Task: estimate the hybrid DFT (HSE06) result for AuAgCl6 (space group R-3) (-1.5% biaxial strain in the (0001) plane).
Answer: lattice constant a 6.293 Å, length of lattice vector c 17.42 Å, mass per unit volume 4.316 g cm⁻³, mean NN distance 2.385 Å, minimum first-shell distance around Ag 2.725 Å and maximum first-shell bond length around silver 2.725 Å

Q: What does DFT (r2SCAN) give for ordered AlP0.8As0.2 (space group I-4m2, tetragonal) (at 2 GPa)?
A: The lattice constant a is 3.872 Å, the length of lattice vector c is 27.34 Å, the mass per unit volume is 2.705 g cm⁻³, the mean NN distance is 2.364 Å, the minimum first-shell distance around Al is 2.358 Å and the maximum first-shell bond length around aluminum is 2.414 Å.

Q: What does DFT (r2SCAN) give for Ti4Co7Ni (space group P2/m) (at 10 GPa)?
A: The lattice constant a is 4.590 Å, the length of lattice vector b is 4.600 Å, the length of lattice vector c is 6.497 Å, the mass per unit volume is 8.022 g cm⁻³, the mean NN distance is 2.419 Å and the minimum first-shell distance around Ti is 2.680 Å.

Q: What does DFT (r2SCAN) give for TaNbMoRh (space group P4mm, tetragonal)?
A: The lattice constant a is 3.216 Å, the length of lattice vector c is 6.304 Å, the mass per unit volume is 12.04 g cm⁻³ and the mean NN distance is 2.752 Å.

Q: What does r²SCAN+D3(BJ) give for YBiO2I2 (space group P4mm)?
A: The lattice constant a is 3.955 Å, the length of lattice vector c is 9.258 Å, the mass per unit volume is 6.694 g cm⁻³, the mean NN distance is 2.636 Å, the minimum first-shell distance around O is 2.254 Å and the maximum first-shell bond length around oxygen is 2.326 Å.

Task: estimate the hybrid DFT (HSE06) result for PtS (space group P42/mmc, tetragonal) (-2.4% equibiaxial strain in (110)).
Answer: lattice constant a 3.536 Å, length of lattice vector c 5.913 Å, mass per unit volume 10.22 g cm⁻³, mean NN distance 2.305 Å, minimum first-shell distance around Pt 2.305 Å and maximum first-shell bond length around platinum 2.305 Å
In the lab, unstrained PtS (cooperite, tetragonal, P42/mmc) shows a density of 10.04 g/cm³. In the lab, unstrained PtS (tetragonal, P42/mmc) shows a = 3.48, c = 6.11 Å (X-ray diffraction).

Q: What does hybrid DFT (HSE06) give for Na2SrBiF (space group P4/mmm)?
A: The lattice constant a is 4.872 Å, the length of lattice vector c is 5.133 Å, the mass per unit volume is 4.928 g cm⁻³ and the mean NN distance is 2.664 Å.

Task: estimate the HSE06+D3 result for HgGaSeI (space group P3m1).
Answer: lattice constant a 3.934 Å, length of lattice vector c 8.998 Å, mass per unit volume 6.558 g cm⁻³, mean NN distance 2.617 Å and average distance between Se and its 3 nearest neighbours 2.512 Å

Q: What does DFT (r2SCAN) give for SnPb3C2Ge2 (space group Pmm2, orthorhombic) (+1.6% equibiaxial strain in (001))?
A: The lattice constant a is 3.956 Å, the length of lattice vector b is 4.205 Å, the length of lattice vector c is 11.82 Å, the mass per unit volume is 7.678 g cm⁻³, the mean NN distance is 2.435 Å and the minimum first-shell distance around Sn is 2.291 Å.

Q: What does r²SCAN+rVV10 give for GeBi4Te7 (space group P-3m1) (-2% biaxial strain in the (0001) plane)?
A: The lattice constant a is 4.272 Å, the length of lattice vector c is 24.94 Å, the mass per unit volume is 7.591 g cm⁻³, the mean NN distance is 3.038 Å, the minimum first-shell distance around Te is 2.977 Å and the maximum first-shell bond length around tellurium is 3.250 Å.
In the lab, unstrained GeBi4Te7 (hexagonal, P-3m1) shows a density of 7.61 g/cm³. In the lab, unstrained GeBi4Te7 (trigonal, P-3m1) shows a = 4.356, c = 23.928 Å (XRD).

Task: estimate the DFT (r2SCAN) result for Zr2CO (space group R-3m, rhombohedral) (under uniaxial strain of -1% in the [0001] direction).
Answer: lattice constant a 3.290 Å, length of lattice vector c 16.13 Å, mass per unit volume 6.937 g cm⁻³, mean NN distance 2.298 Å, minimum first-shell distance around C 2.268 Å and maximum first-shell bond length around carbon 2.268 Å

Task: estimate the DFT (r2SCAN) result for NbWMo4 (space group Cmmm).
Answer: lattice constant a 4.492 Å, length of lattice vector b 9.538 Å, length of lattice vector c 4.485 Å, mass per unit volume 11.42 g cm⁻³ and mean NN distance 2.740 Å